Computed values

1. ordered Sn₀.₈Ge₀.₂S₀.₈Se₁.₂ in No. 156: BLYP+D3(BJ) calculated E_LUMO − E_HOMO 0.199 eV
2. Hg₆CdSeS₆ in No. 44: HSE06 calculated band-gap energy 0.5 eV
3. Sn₄NiCo in No. 166: PET-OMat-S (machine-learned potential) isotropic shear modulus μ (Hill approximation) 31.93 GPa, aggregate Young's modulus Y (VRH) 85.02 GPa, elastic stiffness constant C11 122.8 GPa, elastic stiffness constant C12 60.17 GPa, elastic stiffness constant C13 67.51 GPa, elastic stiffness constant C33 119.3 GPa
4. Sr₂SbBr in No. 141: LDA (remark: without LO-TO splitting) highest phonon wavenumber at q = 0 (without LO–TO splitting) 155 cm⁻¹
5. SrHOBr (112̄0) surface in No. 186, film 10.4 angstroms in thickness: HSE06 geometric slab thickness excluding atomic radii 9.229 Å, closest atom–atom distance 0.959 Å
6. TaNb3C2N2 in P-6m2, (11-20) surface, 4.5 Å film: optB88-vdW mean density of states in a window of roughly ±0.2 eV centred on EF 0.713 states/eV per atom
7. K2CdAsH in P21/m, neutral H vacancy, 30-atom cell, from the pure elements: PBEsol (remark: doubtful: it relaxed to a cell whose proportions differ from the given one's by over 8%) ΔEf 0.8 eV
8. AuAg₃Zr₈Hf₄ in No. 139: SevenNet-l3i5 (machine-learned potential) V/N 22 Å^3/atom